First-principles data

MgZr3Pt2PdAl2 in Amm2, (010) surface, 12.4 Å film by LDA → average DOS within approximately ±0.2 eV of the Fermi level 0.777 states/eV per atom
tetragonal Co4LaB4 in P42/n, (001) facet, 5.6 Å thick by MS-PBEl → average DOS within approximately ±0.2 eV of the Fermi level 0.718 states/eV per atom
CaPdPtGe2 in P4/nmm, (100) surface, 4.3 Å film by HSE06 (remark: doubtful) → average DOS within approximately ±0.2 eV of the Fermi level 0.328 states/eV per atom
cubic PdSbF6 in Fm-3m by PBEsol → average DOS within approximately ±0.2 eV of the Fermi level 0.530 states/eV per atom, polycrystalline shear modulus in the Voigt-Reuss-Hill approximation 16.12 GPa, isotropic Young's modulus in the Voigt–Reuss–Hill (VRH) scheme 44.78 GPa, elastic constant C11 118.2 GPa, elastic constant C12 41.57 GPa, elastic constant C44 8.22 GPa
rhombohedral Cu5Ag2 in R-3m, (0001) facet, 14.8 Å thick by r2SCAN → average DOS within approximately ±0.2 eV of the Fermi level 0.291 states/eV per atom
hexagonal PdHfAs in P-62m, (10-10) facet, 17.2 Å thick by r2SCAN+SOC → average DOS within approximately ±0.2 eV of the Fermi level 0.592 states/eV per atom
cubic In2Ni6N in Fm-3m, (111) facet, 17.3 Å thick by HSE06 → average DOS within approximately ±0.2 eV of the Fermi level 0.382 states/eV per atom
cubic Al2CoRh in Fm-3m, (110) facet, 8.2 Å thick by WC → average DOS within approximately ±0.2 eV of the Fermi level 0.574 states/eV per atom
tetragonal CuRh in I41/amd, (100) facet, 11.1 Å thick by HSE06 → average DOS within approximately ±0.2 eV of the Fermi level 0.628 states/eV per atom
monoclinic ReTa2S5Se in Cm by r2SCAN+rVV10 → average DOS within approximately ±0.2 eV of the Fermi level 0.365 states/eV per atom
monoclinic In2Ag3Au2 in C2/m by WC → average DOS within approximately ±0.2 eV of the Fermi level 0.281 states/eV per atom
tetragonal In5NiRh4 in P4/mmm, (101) facet, 9.2 Å thick by HSE06 → average DOS within approximately ±0.2 eV of the Fermi level 0.459 states/eV per atom
Ag3Sn in I4/mmm, (100) surface, 4.2 Å film by LDA (remark: doubtful: the k-mesh, or the interpolation on it, may be too coarse) → average DOS within approximately ±0.2 eV of the Fermi level 0.484 states/eV per atom
monoclinic Ag2Ca3Ba2 in C2/m, (110) facet, 4.2 Å thick by HSE06 → average DOS within approximately ±0.2 eV of the Fermi level 0.732 states/eV per atom
tetragonal Ni2Ti3 in P4/mmm, (110) facet, 6.3 Å thick by r2SCAN (remark: doubtful) → average DOS within approximately ±0.2 eV of the Fermi level 1.208 states/eV per atom
rhombohedral Al4CoRhRu2 in R3m, (11-20) facet, 8.3 Å thick by WC → average DOS within approximately ±0.2 eV of the Fermi level 0.797 states/eV per atom
tetragonal Ag5Pt3 in P4/mmm, (110) facet, 5.9 Å thick by BLYP → average DOS within approximately ±0.2 eV of the Fermi level 0.811 states/eV per atom
tetragonal InCu2Sc2 in P4/mbm, (100) facet, 3.6 Å thick by r2SCAN → average DOS within approximately ±0.2 eV of the Fermi level 1.031 states/eV per atom
trigonal RuLi2Br6 in P-31m, 2D sheet, 2L by rVV10 → average DOS within approximately ±0.2 eV of the Fermi level 0.616 states/eV per atom, spin polarization near the Fermi level -99.61 %, maximum spin magnetic moment on a single atom 1.334 μB
cubic Bi2SnHg in Fm-3m, (110) facet, 13.5 Å thick by HSE06 (remark: doubtful) → average DOS within approximately ±0.2 eV of the Fermi level 0.381 states/eV per atom
AlNiRhY2, (100) thin film, with a thickness of about 8 Å, orientation given in the ordered crystal's own axes by r2SCAN → average DOS within approximately ±0.2 eV of the Fermi level 0.807 states/eV per atom
tetragonal WNb8 in I4/mmm, (110) facet, 13.8 Å thick by HSE06 → average DOS within approximately ±0.2 eV of the Fermi level 1.012 states/eV per atom
MoRu2Ni in Imm2, (100) surface, 4.1 Å film by PBEsol (remark: doubtful) → average DOS within approximately ±0.2 eV of the Fermi level 1.330 states/eV per atom
orthorhombic Al3Ca2 in Fdd2 by PBEsol → average DOS within approximately ±0.2 eV of the Fermi level 0.492 states/eV per atom, polycrystalline shear modulus in the Voigt-Reuss-Hill approximation 28.92 GPa, isotropic Young's modulus in the Voigt–Reuss–Hill (VRH) scheme 71.91 GPa, Poisson's ratio (Voigt–Reuss–Hill average) 0.243, vL (polycrystal) 6.158 km/s, transverse elastic wave velocity in the polycrystal 3.587 km/s